DFT results

We ran HSE06 on the (110) surface plane of Ni₃Ga₂Al (P4/mmm) (d_slab = 8.1 Å) and found that its density of states within about 0.2 eV of the Fermi level is 0.346 states/eV per atom.
When the (11-20) surface plane of MgScCu₂Ga₂ (P-3m1) (d_slab = 4.2 Å) is calculated with r2SCAN, the density of states within about 0.2 eV of the Fermi level is 0.590 states/eV per atom.
When the (010) surface plane of VWAsP (Pmn2₁) (d_slab = 11.4 Å) is calculated with LDA, the density of states within about 0.2 eV of the Fermi level is 0.593 states/eV per atom.
When the (11-20) surface plane of ordered Zr₀.₅Ti₀.₅As (R3m) (d_slab = 3.7 Å) is calculated with BLYP, the density of states within about 0.2 eV of the Fermi level is 0.808 states/eV per atom.
We ran HSE06 on the (10-10) surface plane of BaLa₂Se₃ (P-3m1) (d_slab = 3.8 Å) and found that its density of states within about 0.2 eV of the Fermi level is 0.750 states/eV per atom.
We ran v2-sregTM on the (10-10) surface plane of Ca₃Pt₂In₃ (P-62m) (d_slab = 6.4 Å) (remark: doubtful) and found that its density of states within about 0.2 eV of the Fermi level is 0.737 states/eV per atom.
When the (100) surface plane of Sc₂Ru₃Al (Cmmm) (d_slab = 4.3 Å) is calculated with r2SCAN+SOC, the density of states within about 0.2 eV of the Fermi level is 1.234 states/eV per atom.
We ran WC on the (010) surface plane of CaNi₂P₄ (Fddd) (d_slab = 11.5 Å) and found that its density of states within about 0.2 eV of the Fermi level is 0.421 states/eV per atom.
When the (001) surface plane of AlSn₄ (Ccce) (d_slab = 13.2 Å) is calculated with HSE06 (remark: doubtful), the density of states within about 0.2 eV of the Fermi level is 0.404 states/eV per atom.
We ran PBEsol on a (100) film of Sc2Zn2Sn (about 10 Å thick (on the ordered crystal's own axes)) and found that its density of states within about 0.2 eV of the Fermi level is 0.727 states/eV per atom.
We ran HSE06 on the (10-10) surface plane of HfCuZn (P-62m) (d_slab = 17.5 Å) and found that its density of states within about 0.2 eV of the Fermi level is 0.501 states/eV per atom.
We ran TM on the (11-20) surface plane of Bi₂AsS (R-3m) (d_slab = 8.0 Å) and found that its density of states within about 0.2 eV of the Fermi level is 0.390 states/eV per atom.